First-principles data

Cd3Mg2Te5 (space group R3m, No. 160), +2.4% (0001) biaxial strain by r2SCAN → effective mass of electrons 0.13 mₑ